formula; symmetry; case; functional; remark; result
scission of surface-bound Ti(NH₃)Br₂ into surface-bound TiBr₂ and NH₃ on the N/Ti termination of TiN(100); -; -; harmonic transition-state theory on r²SCAN+rVV10//rev-vdW-DF2; the same calculation in rev-vdW-DF2 missed its lab check on barriers; "base-10 logarithm of the forward reaction rate constant in s⁻¹ at 200 °C 11.4; base-10 logarithm of the forward reaction rate constant in s⁻¹ at 300 °C 11.6; base-10 logarithm of the forward reaction rate constant in s⁻¹ at 400 °C 11.7; log10 of the reverse rate coefficient in s⁻¹ per surface site at 300 °C, for unit coverages of the reacting species 11.5"
TaP; I4₁md; free-standing 1.09 nm thick (112) film, 10 atomic layers, unlike faces with the top one Ta-terminated; RPBE on rescaled r²SCAN geometries; this method missed its lab check on elements' work functions; average work function of the top and bottom surfaces 3.98 eV
a-InGaZnO₄ at a low density of 4.75 g/cm³; -; O atom (bonded to 1 In, 2 Ga and 1 Zn at 1.86 to 2.41 Å), defect-free, quenched sample 6; LAK on r²SCAN geometries; "such values missed their lab check; a learned potential made the glass"; C_Q (e²qQ/h) of ¹⁷O 2.65 MHz
H solute at the Σ7(321)[-111] STGB of fcc Cu; -; one solute atom per 0.96 nm²; RPBE; only its sign in r2SCAN was checked against measurements; change in ideal work of separation per segregant atom, Rice-Wang thermodynamic model, segregant at its most favourable site on either fracture surface (negative if embrittling) -0.51 eV
amorphous phase of In-Ga-Zn-O with 4:1:1 cation stoichiometry; -; "In atom (bonded to 6 O; 2.74 Å from the defect) at interstitial H (charge +1; as a hydroxyl; nearest metals Zn at 2.2 Å, Zn at 2.3 Å, In at 2.7 Å, In at 2.7 Å and In at 2.8 Å)"; HSE06 on r²SCAN geometries; "such values missed their lab check, which had only other elements; a learned potential made the glass; includes a lasting rearrangement of the glass"; ¹¹⁵In quadrupole coupling C_Q (eQV_zz/h) -208 MHz
bare Ru(0001); -; "O atom (bonded to Mo, and to Ru of the surface; one of 2 alike) of intact adsorbed MoO2Cl2, coverage 0.99 per nm²"; r²SCAN+rVV10; "partly dissociated, with a bond stretched by over 18%; at best metastable, as a reacted form is lower"; "d_O-Mo 1.79 Å; adsorbate–surface O–Ru bond length 2.08 Å; height above the topmost non-hydrogen atom of the adsorbate-free surface 2.2 Å"
the aqueous cleavage of the Zr-O bond of ZrF3-OZr(OH)3 (a cluster model of ZrO2) by H3PO4; -; 3 further explicit waters, etchant at 1 mol/L, a path on which the metal first binds the new group; ωB97M-V/SMD//B3LYP-D4; "this method missed its lab check; the metal has fewer neighbors than in many solids, so may react far more easily than its film; the metal may hold too few waters; ωB97M-V's barriers on metals are below measured ones; forms with a further bridge, which can be much lower, were left out"; "Gibbs free energy barrier at 25 °C (largest rise from the reactants or any preceding minimum) 63.0 kJ mol⁻¹; log10 of the Eyring rate constant per bond (s⁻¹) at 25 °C and 1 M etchant 1.8"
amorphous Ga₂O₃; -; "Ga atom (bonded to 5 O; 3.93 Å from the defect) at interstitial H (charge +1; as a hydroxyl; nearest metals Ga at 2.5 Å, Ga at 2.7 Å, Ga at 2.8 Å, Ga at 2.8 Å and Ga at 2.8 Å)"; LAK on r²SCAN geometries; "such values missed their lab check; a learned potential made the glass; the sign means little, as η is near 1"; ⁷¹Ga QCC (C_Q) 11.1 MHz
OH⁻ attack on a Hf(OH)₂F-OHf(OH)₃ cluster representing HfO₂ with Hf–O bond rupture in aqueous medium; -; 3 further explicit waters, etchant at 1 mol/L, hydrolysis; LC-ωPBE-D3(BJ)/SMD//B3LYP-D4; "this method missed its lab check; includes the metal's uptake of water; the metal may hold too few waters; forms with a further bridge, which can be much lower, were left out"; "Gibbs free energy of association of the separated reactants into the reactant complex at 25 °C -156.3 kJ mol⁻¹; relative Gibbs free energy of the Hf–O cleavage TS at 25 °C (separated reactants = 0) -98.8 kJ mol⁻¹; G_rel of the product complex (25 °C, reference: infinitely separated reactants) -104.7 kJ mol⁻¹"
a-InGaO (In:Ga = 1:1); -; O atom (bonded to 1 In and 2 Ga at 1.83 to 2.07 Å), defect-free, quenched sample 2; r²SCAN with semicore states; "such values missed their lab check; a learned potential made the glass"; C_Q (e²qQ/h) of ¹⁷O 5.71 MHz
polar orthorhombic Hf₀.₅Zr₀.₅O₂ (space group 29) with cation-site Sc at 6.25% and compensating O vacancies on 1.56% of the O sublattice; -; (111) film at +1% biaxial strain, one quasi-random Hf15Zr15Sc2O63 cell, single domain, axis 1 the long one and 3 along the polarization as counted from fluorite; r²SCAN+rVV10; not checked against measurements; "piezoelectric constant e33 -1.16 C m⁻²; piezoelectric constant e31 -1.63 C m⁻²; piezoelectric constant e32 -1.55 C m⁻²; piezoelectric constant e15 -0.24 C m⁻²; piezoelectric constant e24 0.68 C m⁻²"
CCHCHC/Mo(110) adsorption system; -; -; rev-vdW-DF2; -; "adsorbate net charge from Bader charge analysis -1.84 e; work function change upon adsorption at one adsorbate per 1.12 nm² -0.19 eV; wavenumber of the stiffest harmonic adsorbate mode 3028 cm⁻¹"
SiBr₃* on Si-terminated TiSi(210) (cell axes b < c < a); -; -; rev-vdW-DF2; some starts fell apart, so it may be short-lived; "adsorbate net charge from Bader charge analysis -0.75 e; work function change upon adsorption at one adsorbate per 0.97 nm² 0.47 eV; wavenumber of the stiffest harmonic adsorbate mode 392 cm⁻¹"
reaction Mo(N(CH3)2)4(g) + 2 SiH4(g) → MoSi2(s) + 4 CH3NCH2(g) + 6 H2(g); -; -; ωB97M-V with measured sublimation enthalpies and rev-vdW-DF2's formation energy of the solid; this method missed its lab check; enthalpy of reaction at 298 K 0.16 eV
amorphous phase of In-Ga-Zn-O with 1:3:6 cation stoichiometry; -; "O atom (bonded to 1 Ga and 2 Zn; 2.84 Å from the defect) at interstitial H (charge -1; as H on metal; nearest metals Zn at 1.6 Å, Ga at 2.4 Å, Zn at 2.8 Å, Zn at 2.9 Å and Zn at 3.0 Å)"; HSE06 on r²SCAN geometries; "such values missed their lab check; a learned potential made the glass; usually not the lowest form at this charge"; C_Q (e²qQ/h) of ¹⁷O 4.90 MHz
gaseous ScMe⁻; -; doublet, anion of: methylscandium; ωB97X-D3(BJ); -; "zero point energy (ZPE) 0.861 eV; lowest normal-mode frequency (harmonic) 187 cm⁻¹; maximum harmonic vibrational wavenumber 3034 cm⁻¹"
gas-phase dissociation AlMe3⁻ → AlMe2 + CH3⁻; -; -; ωB97M-V//ωB97X-D3(BJ); "not checked against measurements; the ion is at best metastable"; energy of dissociation at 0 K 3.39 eV
gaseous aminotrimethylsilane (SiMe3(NH2)); -; Si atom (bonded to N and 3 C), isolated molecule; PBEsol ΔSCF on r²SCAN+rVV10 geometries; -; "vacuum-referenced Si 2p3/2 core-level binding energy calibrated against one experimental peak 106.04 eV; ΔBE(Si 2p3/2) vs. gas-phase SiH₄ (reference Si bonded to 4 H) -1.06 eV"
NiAl(110) bearing 6.5 Cl per nm² on the terrace; -; etch step *AlCl + *Cl → AlCl2(g) (the Al is an adatom, and takes Cl from the terrace), 0.92 nm² cell; rev-vdW-DF2//r²SCAN+rVV10; not checked against measurements; "reaction energy excluding product desorption -0.19 eV; reaction energy to the adsorbed product in its lowest form found -0.47 eV"
Si(OH)₃-NHSiH₃ + H₃PO₄ reaction in water (Si–N bond breaking, silicon nitride cluster model); -; 3 further explicit waters, etchant at 1 mol/L, associative path; DLPNO-CCSD(T)/CBS//B3LYP-D4 plus ωB97M-V/SMD solvation; "this method missed its lab check; the change with temperature is unreliable; ωB97M-V's Si-N barriers are far below those from measured etch rates"; "log10 of the Eyring rate constant per bond (s⁻¹) at 80 °C and 1 M etchant 3.7; log10 of the Eyring rate constant per bond (s⁻¹) at 160 °C and 1 M etchant 3.2"
bare W(110); -; "C atom (in C8H23HfN4; bonded to 2 H and N, and to 3 W of the surface) of reacted Hf(NMe2)4 (split into C8H23HfN4 (on W) and H (on W)), coverage 0.88 per nm²"; r²SCAN ΔSCF on r²SCAN+rVV10 geometries; "its lab check passed, but had no case like this; other products may be lower"; binding energy of the C 1s photoemission line (zero at the Fermi level, calibrated using one measured line) 285.46 eV
Br₂* → 2 Br* on the Si-terminated (10-12) surface of TaSi₂; -; -; r²SCAN+rVV10//rev-vdW-DF2; "the same calculation in rev-vdW-DF2 missed its lab check; the saddle is mainly another motion than the bond's breaking; a reactant or product has no intact minimum"; transition-state energy relative to the gas-phase reactant -0.79 eV
amorphous phase of In-Ga-Zn-O with 10:1:1 cation stoichiometry; -; "In atom (bonded to 6 O; to 5 O without the defect; 3.80 Å from the defect) at an O vacancy holding one H (charge +1; as H on metal; the missing O was bonded to 4 In; nearest metals In at 2.1 Å, In at 2.2 Å, In at 2.3 Å, In at 2.6 Å and In at 3.5 Å)"; r²SCAN; "such values missed their lab check, which had only other elements; a learned potential made the glass; the sign means little, as η is near 1"; "¹¹⁵In quadrupole coupling C_Q (eQV_zz/h) -350 MHz; EFG asymmetry parameter η 0.91"
N₂H₄* → NH₂NH* + H* on Ir(111) already carrying 7.8 × 10¹⁴ F adatoms/cm²; -; 1.03 nm² cell; harmonic transition-state theory on rev-vdW-DF2; "this method missed its lab check on clean surfaces' barriers; the barrier may be too high, as the path starts above the reactants' lowest state"; "base-10 logarithm of the forward reaction rate constant in s⁻¹ at 200 °C -2.5; base-10 logarithm of the forward reaction rate constant in s⁻¹ at 300 °C 0.3; base-10 logarithm of the forward reaction rate constant in s⁻¹ at 400 °C 2.2; log10 of the reverse rate coefficient in s⁻¹ per surface site at 300 °C, for unit coverages of the reacting species 3.6"
α-cristobalite SiO₂(101) with 4.9 single Si-OH groups per nm²; -; reaction O-H* + Cu(acac)2 → O-Cu(acac)* + Hacac (first ligand exchange), 1.63 nm² cell; r²SCAN+rVV10; this method missed its lab check on barriers; "activation barrier relative to the adsorbed state 0.39 eV; apparent activation energy (TS relative to the separated reactants) -1.04 eV; reverse barrier height with respect to the products in their adsorbed state 0.07 eV; overall kinetic barrier for reaction and desorption (largest cumulative climb between any state and a later one) 1.59 eV"
gaseous Pd(CO); -; name: carbonylpalladium; ωB97M-V//ωB97X-D3(BJ); -; "weight of Pd-centered 4d orbitals in the vertical-ionization hole orbital 70 %; weight of C-centered 2s orbitals in the vertical-ionization hole orbital 10 %; weight of Pd-centered 5s orbitals in the vertical-ionization hole orbital 8 %; weight of C-centered 2p orbitals in the vertical-ionization hole orbital 6 %; proportion of the orbital losing an electron on vertical ionization that is not described by the free atoms' occupied shells 6 %; RMS radius of the orbital vacated by vertical ionization 1.3 Å"
addition reaction OsO₄ + NH₃ → OsO₂(NH₂O)(OH) in the gas phase; -; -; PBE0-D3(BJ)//ωB97X-D3(BJ); not checked against measurements; molar reaction enthalpy ΔrH at T = 298 K 85.1 kJ mol⁻¹
a-InGaO (In:Ga = 1:5); -; "O atom (bonded to 1 In and 2 Ga; 2.58 Å from the defect) at an O vacancy holding one H (charge +1; as H on metal; the missing O was bonded to 1 In and 3 Ga; nearest metals Ga at 2.0 Å, In at 2.3 Å, Ga at 2.4 Å, Ga at 2.9 Å and In at 3.6 Å)"; LAK on r²SCAN geometries; "such values missed their lab check; a learned potential made the glass"; C_Q (e²qQ/h) of ¹⁷O 3.29 MHz
hydroxylated (-111) face of monoclinic-phase HfO₂ bearing 2.3 terminal and 2.3 bridging OH groups per square nanometer; -; "surface O atom (bonded to 3 Hf; 2.0 Å below the surface's top heavy atom; one of 3 alike)"; r²SCAN on r²SCAN+rVV10 geometries; -; "initial-state Bader charge of O (no core hole) -1.29 e; Bader atomic charge q(O) in the core-hole final state, hole charge counted -0.79 e"
gas-phase dissociation GaMe(vinyl)⁺ → GaMe⁺ + C2H3; -; -; ωB97M-V//ωB97X-D3(BJ); not checked against measurements; energy of dissociation at 0 K 3.59 eV
a free-standing (111) film of 3 cation layers cut from polar orthorhombic (Pca21) ZrO2; -; polar axis c, with 1 × (OH⁻ added on the positive face and H⁺ added on the negative face) per 46 Å² cell; r²SCAN+rVV10; not checked against measurements; "average bond length of OH coordinated to 2 cations on the negatively polarized surface 2.22 Å; mean Bader charge on OH bonded to 2 cations at the negative polar face -0.72 e"
W(NtBu)2(NMe2)2 adsorbed on β-Si3N4(0001) with 6.0 F and 6.0 NH per nm²; -; coverage 0.67 per nm², intact; r²SCAN+rVV10; -; closest-contact distance between adsorbate H and surface F atoms not bonded to each other 2.42 Å